Calculations on a Si_3≡Si• defect near the interface of the HfO2/SiO2/Si(001) stack (0.7 Å inside the Si from interface 4, where its bottom (001) surface meets SiO2) with HSE06 (remark: one site in one model; this method failed its lab check) yield an ε(0/-1) − E_VBM, Si of 0.78 eV, a CTL (0/-1) depth below the Si CBM of 0.35 eV, a (0/-1) charge transition level above the VBM of amorphous HfO2 of 4.00 eV, a conduction band minimum of amorphous HfO2 minus the (0/-1) charge transition level of 1.56 eV, a (0/-1) charge transition level above the VBM of amorphous SiO2 of 4.55 eV and a conduction band minimum of amorphous SiO2 minus the (0/-1) charge transition level of 2.92 eV.
Calculations on a near-interface Si dangling-bond defect backed by one Si and two O in SiO2 on Si(111) (1.4 Å deep in a-SiO2, measured from interface 1) with r²SCAN (remark: one site in one model; the same calculation in HSE06 missed its lab check) yield an ε(+1/0) − E_VBM, Si of 0.32 eV.
Calculations on interstitial H near the Al2O3/Si(001) interface (0.2 Å into the Si from interface 2, the lower (001) face of Si against Al2O3, bonded to 1 O at charge +1, bonded to 1 Si at charge -1) with TASK (remark: one site in one model; a metastable level in HSE06; not converged with the cell's size; its depth differs with its charge; the same calculation in HSE06 missed its lab check) yield an ε(+1/0) − E_VBM, Si of 0.38 eV.
With HISS, we obtain for interstitial H near the Si4O5N2/Si(001) interface (d = 0.1 Å into Si from interface 1, N-bonded (1) for q = +1, Si-bonded (1) for q = -1) (remark: one site in one model; a metastable level in HSE06; the same calculation in HSE06 missed its lab check) an ε(0/-1) − E_VBM, Si of 1.14 eV.
With TASK, we obtain for a V_N–S complex near the Si(001)/Si3N4 interface (d_int = 0.1 Å (in Si, from interface #1)) (remark: one site in one model; the same calculation in HSE06 missed its lab check) an ε(+1/0) − E_VBM, Si of 0.99 eV.
With r²SCAN, we obtain for a Si dangling bond (backed by two Si and one O) with P in place of the Si near the interface of HfO2 on Si(001) (0.5 Å into the Si from interface 1, the upper (001) face of Si against HfO2) (remark: one site in one model; a metastable level in HSE06; the same calculation in HSE06 missed its lab check) an ε(-1/-2) − E_VBM, Si of 0.52 eV.
Calculations on an O vacancy near the interface of Hf0.5Zr0.5O2/SiO2 on Si(001) (1.7 Å into the amorphous SiO2 from interface 3, the second interface of SiO2 with Hf0.5Zr0.5O2, at a site bonded to 2 Si) with HISS (remark: one site in one model; a metastable level in HSE06; not converged with the cell's size; the same calculation in HSE06 missed its lab check) yield an ε(+2/+1) − E_VBM, Si of 1.11 eV.